Simulation summary

r²SCAN+U run on Ru2CoBa3O9 (space group Cmcm) finished: electron effective mass = 26.00 electron masses
r²SCAN+rVV10 run on Rb3BS3 (space group P21/c) finished: electron effective mass = 3.70 electron masses
r²SCAN+rVV10 run on C10H4F2 (space group P21/c) finished: electron effective mass = 2.00 electron masses
r2SCAN run on K3TlF4 (space group I4/mmm) finished: electron effective mass = 0.93 electron masses
r2SCAN run on Cd2InPaO6 (space group R3) finished: electron effective mass = 0.49 electron masses
r2SCAN run on Ce2N2Se (space group P63/mmc) finished: electron effective mass = 4.50 electron masses
r²SCAN+rVV10 run on C11H9ClN2O4 (space group P-1) finished: electron effective mass = 18.00 electron masses
r2SCAN run on IrSb2 (space group P21/c) finished: electron effective mass = 0.75 electron masses
r2SCAN run on PaBa2Tl3O6 (space group C2/m) finished: electron effective mass = 0.64 electron masses
r²SCAN+rVV10 run on C24H20FeN10O2 (space group P-1) finished: electron effective mass = 11.00 electron masses
r²SCAN+U run on PuNiPb2O8 (space group Cmmm) finished: electron effective mass = 20.00 electron masses
r2SCAN run on ScCuBaS3 (space group Cmcm) finished: electron effective mass = 0.73 electron masses
r²SCAN+rVV10 run on chalcopyrite AlLiTe2 finished: electron effective mass = 0.40 electron masses
r²SCAN+U run on TaSnCrO6 (space group P-31c) finished: electron effective mass = 2.40 electron masses
r²SCAN+rVV10 run on Ac2LiCsS4 (space group Cmcm) finished: electron effective mass = 0.65 electron masses
r²SCAN+rVV10 run on HgHfS2 (space group P3m1) finished: electron effective mass = 0.46 electron masses
r²SCAN+rVV10 run on Fr3IBr2 (space group P-3m1) finished: electron effective mass = 0.34 electron masses
r2SCAN run on Na2CaHgF6 (space group R3) finished: electron effective mass = 0.77 electron masses
r²SCAN+rVV10 run on CsPuSnTe3 (space group P21/m) finished: electron effective mass = 23.00 electron masses
r²SCAN+U run on MoNbRa2O6 (space group Fm-3m) finished: electron effective mass = 0.72 electron masses
r2SCAN run on Sn2AgNa3O6 (space group C2/m) finished: electron effective mass = 0.32 electron masses
r²SCAN+rVV10 run on Hg(SeH)Br (space group Cm) finished: electron effective mass = 0.25 electron masses
r²SCAN+rVV10 run on BaSnTe2 (space group P4/mmm) finished: electron effective mass = 0.18 electron masses
r2SCAN run on Y2TlF7 (space group Cmmm) finished: electron effective mass = 1.10 electron masses
r²SCAN+rVV10 run on Sr3Ce2ZrAs6 (space group C2/m) finished: electron effective mass = 14.00 electron masses
r2SCAN run on Na2ZrGeSe4 (space group P2/m) finished: electron effective mass = 0.64 electron masses
r2SCAN run on Cu2EuSiS4 (space group I-42m) finished: electron effective mass = 0.52 electron masses
r2SCAN run on AlCsF4 (space group P-62m) finished: electron effective mass = 0.58 electron masses
r²SCAN+rVV10 run on C28H26N4NiO10 (space group P-1) finished: electron effective mass = 10.00 electron masses
r²SCAN+U run on Co2FeV3P6O24 (space group P1) finished: electron effective mass = 24.00 electron masses
r2SCAN run on Tl2FrF7 (space group Cmmm) finished: electron effective mass = 0.41 electron masses
r2SCAN run on Rb3LaO3 (space group Imma) finished: electron effective mass = 0.53 electron masses